orthorhombic Sb2OS2 (antimony oxysulfide) [Pnma] / HSE06 / theoretical band gap: 2.4 eV
tetragonal SmMnCoSi2 [I-4m2] / PBEsol / density ρ: 7.02 g/cc / electronic DOS g(EF): 0.83 per eV per atom
rhombohedral CsPtF6 [R-3m] / r²SCAN / net magnetic moment μ: 0.0 μB/atom
tetragonal Cs2MnF5 [P4/mmm] / HSE06 / theoretical direct band gap: 4.24 eV / density ρ: 3.86 g/cc